Calculated properties

formula, case, theory, shortest adsorbate–surface Ga–O distance [Å], largest Δd(Ga-C) on adsorption [Å]
"GaMe3 adsorbed on GaN(10-10), with one OH on each top Ga and one H on each top N", "coverage 1.01 per nm², intact", r2SCAN+rVV10, 2.07, 0.043